First-principles data

formula; space group; case; method; remark; change in the relaxed work of separation per Si atom (its segregation energy from the crystal to the new surface, negative if it embrittles) [eV]; relative change in the relaxed work of separation (from the pure crystal's) [%]; relaxed work of separation (both faces together) [J/m²]
cobalt disilicide; No. 225; cleavage fracture on a (111) plane decorated with Si_Co substitutional defects, fluorite-type structure, 2.05 Si per nm² (1 per 4 primitive cells of the plane), neutral cell, cleaved between atomic planes 1.53 Å apart, Si outermost on both faces; PBEsol on rescaled r2SCAN geometries; not checked against measurements; -0.83; -8.0; 3.15